First-principles data

## Pb₂LaSbO₆ (space group R3̄)
DFT (r2SCAN) results
E_hull: 42 meV/atom
atomization energy per atom: 4.92 eV/atom
theoretical density: 8.19 g/cm³
formation energy E_f calculated with spin–orbit coupling (SOC): -1.941 eV/atom

## Zr₄InN (zirconium indium nitride) (space group P2/m)
DFT (r2SCAN) results
Zr 4d PDOS at E_F (states/eV/Zr atom): 0.70
In 5s PDOS at E_F (states/eV/In atom): 0.018
In 5p PDOS at E_F (states/eV/In atom): 0.20
N 2p PDOS at E_F (states/eV/N atom): 0.067

## HfRuRhGe (hafnium ruthenium rhodium germanide) (space group I4̄m2)
DFT (r2SCAN) results
intensity reflection coefficient at 450 nm: 50 %
intensity reflection coefficient at 550 nm: 47 %
intensity reflection coefficient at 633 nm: 46 %
intensity reflection coefficient at 650 nm: 45 %

## CoPtGe₂ (cobalt platinum germanide) (space group Pmc2₁)
DFT (r2SCAN) results
average Co Bader charge: -0.10 e
average Pt Bader charge: -0.68 e
average Ge Bader charge: 0.39 e

## InGaAl2S6 (space group C2/c)
DFT (r2SCAN) results
average In Bader charge: 1.45 e
average Ga Bader charge: 1.35 e
average Al Bader charge: 2.35 e
average S Bader charge: -1.25 e

## Ba₂RuIrSi₂ (barium ruthenium iridium silicide) (space group P4̄m2), 193Ir nuclear gamma resonance (NGR) spectrum
r2SCAN+rVV10 results
Ir Mössbauer isomer shift with respect to iridium metal: 0.22 mm/s

## intermetallic Mg₃IrIn₃ (space group P6₃/mmc)
DFT (r2SCAN) results
interband contribution to ε_2 at 0.5 eV: 61
interband contribution to ε_2 at 0.75 eV: 49
interband contribution to ε_2 at 1 eV: 41
interband contribution to ε_2 at 1.25 eV: 37
interband contribution to ε_2 at 1.5 eV: 32
interband contribution to ε_2 at 2 eV: 25

## intermetallic Sc₆FeCu₅ (space group Immm)
DFT (r2SCAN) results
average Bader volume of Sc: 11.5 Å^3
average Bader volume of Fe: 22.2 Å^3
average Bader volume of Cu: 22.0 Å^3

## intermetallic Sc₃Mg₂Al (space group P4/mmm)
DFT (r2SCAN) results
interband contribution to ε_2 at 0.5 eV: 50
interband contribution to ε_2 at 0.75 eV: 26
interband contribution to ε_2 at 1 eV: 30
interband contribution to ε_2 at 1.25 eV: 35
interband contribution to ε_2 at 1.5 eV: 26
interband contribution to ε_2 at 2 eV: 19

## Eu2NiMnO6 (space group P21/c)
r2SCAN+U shifted to the HSE06 gap results
theoretical absorption threshold measured from the band-gap energy: 0.08 eV
direct absorption edge (α = 10 μm⁻¹): 2.37 eV
direct absorption coefficient at 589 nm: 0.00 per μm
ideal PCE at 0.5 μm absorber thickness (direct transitions only): 16.2 %

## Cs₅P₂I (space group I4/mcm)
r2SCAN+rVV10 results
E_hull: 9 meV/atom
atomization energy per atom: 2.33 eV/atom
theoretical density: 4.03 g/cm³
formation energy E_f calculated with spin–orbit coupling (SOC): -0.774 eV/atom

## Y₃NS₂ (space group P3̄m1)
DFT (r2SCAN) results
spectral position of the reflectivity minimum: 460 nm
minimum reflectance of the dip: 5 %

## alpha-USi₂
DFT (r2SCAN) results
plasma energy ħω_p: 2.24 eV
r.m.s. Fermi speed: 2.34 ×10⁵ m/s
ρ·λ: 25.3 ×10⁻¹⁶ Ω m²
smallest intraband plasma frequency: 2.05 eV
Drude plasma energy (maximum over directions): 2.57 eV
ρ_0λ along the best axis: 20.4 ×10⁻¹⁶ Ω m²

## intermetallic In₃Bi (space group P4/mmm)
r2SCAN+rVV10 results
plasma energy ħω_p: 7.89 eV
r.m.s. Fermi speed: 11.3 ×10⁵ m/s
ρ·λ: 9.51 ×10⁻¹⁶ Ω m²
smallest intraband plasma frequency: 7.84 eV
Drude plasma energy (maximum over directions): 8.01 eV
ρ_0λ along the best axis: 9.36 ×10⁻¹⁶ Ω m²

## CdInPuBr6 (space group P-31c)
r2SCAN+U results
net magnetic moment μ: 0.56 μB per atom

## intermetallic NiRhCuSn (space group F4̄3m)
DFT (r2SCAN) results
magnetization: 0.039 T
spin polarization of the density of states at the Fermi level: 0.0 %

## CuCd₂F₈ (copper cadmium fluoride) (space group C2/m)
DFT (r2SCAN) results
average Cu Bader charge: 1.83 e
average Cd Bader charge: 1.59 e
average F Bader charge: -0.63 e

## CaLa2B10O19 (space group C2)
DFT (r2SCAN) results
modulus of elasticity in shear: 59.4 GPa
elastic modulus: 152 GPa
Poisson's ratio (μ): 0.28
theoretical density: 3.66 g/cm³
bulk modulus: 113 GPa
universal elastic anisotropy (A_U): 1.5
measured: density 3.665 g/cm³ (single crystal, calculated from X-ray cell)

## C₁₃H₁₃NOS (space group Pc)
r2SCAN with spin–orbit coupling results
r²SCAN bandgap including SOC: 3.36 eV

## intermetallic Li₂PaPt₂ (space group R3̄m)
DFT (r2SCAN) results
intensity reflection coefficient at 450 nm: 53 %
intensity reflection coefficient at 550 nm: 51 %
intensity reflection coefficient at 633 nm: 49 %
intensity reflection coefficient at 650 nm: 50 %

## In(NH3)(NH2)F2 (space group P21/c)
r2SCAN+rVV10 results
shortest N–H distance: 1.02 Å
shortest H–F distance: 1.83 Å
shortest In–F distance: 2.12 Å

## intermetallic Ta₅Nb₄Sn₂ (space group P1̄), 119Sn nuclear gamma resonance (NGR) spectrum
DFT (r2SCAN) results
isomeric shift of Sn referred to CaSnO₃ or SnO₂: 1.73 mm/s
Sn Mössbauer ΔE_Q: -1.39 mm/s
V_zz at the Sn nucleus: 15.8 ×10²¹ V/m²
η_Q(Sn): 0.61

## Y₄Bi₃As (yttrium bismuth arsenide) (space group Cmmm)
r2SCAN+rVV10 results
electronic density of states N(E_F) with SO coupling: 0.14 per eV per atom

## Rb₂Hg₂PdCl₈ (rubidium mercury palladium chloride) (space group C2/m)
r2SCAN+rVV10 shifted to the HSE06 gap results
refractive index n for 589 nm light polarised at 17° to the c axis: 1.81
refractive index along the b axis at 589 nm: 1.86
refractive index at 589 nm in a direction 36° from the a axis: 2.04